First-principles data

Task: estimate the MACE-MPA-0 (machine-learned potential) result for CoPtGeSi (Pm).
Answer: formation energy from the elements -0.50 eV atom⁻¹

Q: What does PET-MAD-S 1.6 (machine-learned potential) give for BaPd$_{2}$PGe (P4mm)?
A: The formation energy from the elements is -0.78 eV atom⁻¹.

Task: estimate the PBE result for Re$_{2}$S$_{3}$Te (P3m1) (remark: doubtful: it includes the strain energy of another functional's geometry).
Answer: formation energy from the elements -0.12 eV atom⁻¹

Q: What does PW91 give for La2ScTiO6 (I4/m) (remark: doubtful: it includes the strain energy of another functional's geometry)?
A: The formation energy from the elements is -3.43 eV atom⁻¹.

Task: estimate the r2SCAN+rVV10 result for Cd$_{4}$HgS$_{5}$ (Imm2).
Answer: formation energy from the elements -0.72 eV atom⁻¹

Task: estimate the PBEsol result for Ag$_{3}$CuNi$_{2}$Sn$_{2}$ (Pm).
Answer: formation energy from the elements 0.00 eV atom⁻¹

Q: What does PBEsol give for ZnCdSb$_{2}$O$_{7}$ (Imma)?
A: The formation energy from the elements is -1.36 eV atom⁻¹.

Task: estimate the SevenNet-l3i5 (machine-learned potential) result for GeSiP$_{2}$O (Cc).
Answer: formation energy from the elements -0.59 eV atom⁻¹

Q: What does PBE give for Ge$_{4}$SSe$_{3}$ (Pm) (remark: doubtful: it includes the strain energy of another functional's geometry)?
A: The formation energy from the elements is -0.23 eV atom⁻¹.

Q: What does revPBE give for CdMgSSe (P3m1) (remark: doubtful: it includes the strain energy of another functional's geometry)?
A: The formation energy from the elements is -0.95 eV atom⁻¹.

Task: estimate the rev-vdW-DF2 result for CdSnCl$_{4}$ (C2/m).
Answer: formation energy from the elements -1.17 eV atom⁻¹

Q: What does PBE give for G-phase Hf$_{6}$Co$_{16}$Ge$_{7}$?
A: The formation energy from the elements is -0.47 eV atom⁻¹.